CsV(SO4)2 in P-3, no. 147 by r²SCAN+U shifted to the HSE06 gap => refractive index at 589 nm (across c) 1.67, refractive index at 589 nm (along c) 1.66
La8GaAl2 in C2/m, no. 12 by r2SCAN meta-GGA => unscreened plasma energy of free electrons 2.11 eV, least unscreened plasma energy over polarisations 2.01 eV, lowest plasmon 11.47 eV, plasmonic quality −ε1/ε2 at 633 nm 0.32, sunlight absorbed by an opaque piece 35 %, daylight through a 10 nm film 18 %
RhTi6S12 in C2/m, no. 12 by r2SCAN meta-GGA => permittivity at 633 nm (ε1) 3.7, permittivity at 633 nm (ε2) 11
Zr5PdSb3 in P6_3/mcm, no. 193 by r2SCAN meta-GGA => colour CIELAB (L*) 75, colour CIELAB (a*) 1, colour CIELAB (b*) 7, colour CIELAB (C*) 7